Computed values

anatase TiO2 (space group I41/amd), interstitial Pt
functional: HSE06 hybrid DFT
transition level ε(4+/5+) measured from the VBM: 0.24 eV
transition level ε(4+/5+) measured down from the CBM: 3.42 eV
transition level ε(2+/4+) measured from the VBM: 1.93 eV
transition level ε(2+/4+) measured down from the CBM: 1.74 eV

diamond cubic silicon, nearest-neighbor C<sub>Si</sub>–Ge<sub>Si</sub> pair
functional: HSE06 hybrid DFT
remark: shallow levels aren't counted
stable charge state for all Fermi levels in the gap: 0 e